We ran DFT-PBEsol on MgCdZn₂O₄ (space group R3m) (+3% biaxial strain in (11-20), no Poisson relaxation) and found that its E_strained − E_unstrained is 19.16 meV/atom and its avg. in-plane stress (+ = tension) is 7.761 GPa.